First-principles data

| Formula | Space group | System | Theory | Remark | ΔE_B(O 1s) relative to the same site in the perfect lattice [eV] | ΔE_B(O 1s) relative to the perfect-crystal O site average [eV] |
|---|---|---|---|---|---|---|
| InGaZnO4 | P2/m | Al on Zn's site next to a vacancy of In, Ga and Zn ordered in rows, charge -2, on the In site with 6 O at 2.15 to 2.21 Å, atom: O with 1 Al at 1.75 Å and 2 In at 2.11 Å, 1.7 Å from the defect | PBEsol ΔSCF on r2SCAN geometries | such values missed their lab check | -1.01 | -1.24 |